According to transition-state theory on ωB97M-V//r²SCAN+rVV10, the reaction Si(nBu)(OH)3 → C4H11O3Si* + H* (by O-H scission, opening one of the surface's Si-O bonds; Si(nBu)(OH)3 = butyltrihydroxysilane) on amorphous SiO2 with 4.1 OH per nm² (1.45 nm² cell, gas at 10 Pa) (remark: r2SCAN+rVV10 missed its lab check on sticking probabilities; one patch of a glass that a learned potential made; the slab has a lower form) has a Arrhenius activation energy of the reaction from the adsorbed state (250 °C) of 0.89 eV, a log10 of the rate constant of the reaction from the adsorbed state in s⁻¹ (250 °C) of 4.8, a log10 of the reverse rate constant in s⁻¹ (250 °C) of 0.8 and a log10 of the forward rate per site in s⁻¹, ignoring the reverse reaction (250 °C) of 1.1.